## Cu(111) (clean surface), (cyclopentadienyl)tris(dimethylamido)hafnium adsorbed on a full inhibitor layer of hexafluoroacetylacetone (enol) (bound by Hhfac → C5HO2F6* + ½ H2; 2.7 per nm²), supercell area of 1.48 nm²
rev-vdW-DF2//r²SCAN+rVV10 results
remark: not checked against measurements
molecular adsorption energy (negative if bound): -0.53 eV

## AlN(10-10), with one F on each top Al and one H on each top N, after adsorbing 2.2 HF per nm², cell area 0.93 nm²
r²SCAN+rVV10 results
remark: a rebuilt layer, which a real surface needn't reach
Bader charge state (average net charge) of newly added H attached to 1 N: 0.40 e
d(H-N), mean for added H bonded to 1 N: 1.023 Å